Calculated properties

PBEsol on rescaled r2SCAN geometries predicts that a free-standing 1.02 nm diameter [010] nanowire of TiSi [Pnma] (20 atoms per repeat, as Ti10Si10, 300 K, current along the wire) (remark: not checked against measurements) has a ballistic conductance at E − E_F = -0.2 eV of 4.63 G₀, a ballistic conductance at E − E_F = -0.1 eV of 4.50 G₀, a ballistic conductance at E − E_F = +0.1 eV of 3.63 G₀ and a ballistic conductance at E − E_F = +0.2 eV of 3.98 G₀.